Simulation summary

r2SCAN ΔSCF gives an O atom (of a hydroxyl; neighbours In at 2.17 Å (which has 6 O), In at 2.17 Å (6 O); H at 0.973 Å; 0.97 Å from the defect) at interstitial H (charge +1; as a hydroxyl; nearest metals In at 2.4 Å, In at 2.6 Å, Ga at 2.9 Å, Ga at 3.0 Å and Zn at 3.2 Å) in low-density amorphous structure of InGaZnO4 at 5.24 grams per cubic centimetre (remark: a learned potential made the glass; without the cell's charged background, about 0.2 eV higher per unit of positive charge) a core-level O 1s binding-energy shift (relative to its element's mean in the defect-free film) of 1.44 eV.
PBEsol ΔSCF on r2SCAN+rVV10 geometries gives an O atom (in H3O3Si; bonded to O and Si) of the adsorbed product of the step O-SiH3* + O3 → O-SiH2(OOOH)* (earlier: SiH3(NiPr2) binds at O-H and loses NiPr2 as HNiPr2) on SiO2(101) (α-cristobalite, single SiOH: 4.9 nm⁻²) (coverage 0.61 × 10¹⁴ cm⁻²) (remark: not checked against measurements; the product may have lower forms) a core-level O 1s binding-energy shift (relative to O bonded to O in gaseous O3) of -2.96 eV.